Simulation summary

| Compound | Symmetry | Case | Theory | Result |
|---|---|---|---|---|
| In2GaAs3 | P3m1 | - | PBEsol | a-axis lattice constant 4.207 angstrom; unit-cell parameter c 10.33 angstrom; ρ_calc 5.498 g/cm³; average distance from each atom to its closest neighbor 2.546 angstrom; separation of the closest pair of atoms 2.463 angstrom |
| Cd5ZnS6 | #156 | P substituting for S (PS) (site 3 of 6), site fraction 1/18 | r²SCAN | a-axis lattice constant 4.086 angstrom; unit-cell parameter c 20.27 angstrom; ⟨d⟩ from the doped site to its 4 NNs 2.451 angstrom; atomic volume change ΔΩ/Ω0 0.106 % |